First-principles data

We ran PBEsol ΔSCF on r²SCAN+rVV10 geometries on a surface Al atom (bonded to 5 O; 0.7 Å below the adsorbate-free surface's top heavy atom) beside reacted GaMe3 (split into CH3Ga (on O) and 2 × CH3 (on Al)) on bare (0001) surface of α-Al2O3 (at a coverage of 0.73/nm²) (remark: its lab check passed, but had no case like this; its calibration, in a metal, may not carry over; other products may be lower) and found that its core-level Al 2p3/2 binding energy (from the vacuum level of the adsorbate-free surface, calibrated to one measured line) is 78.43 eV.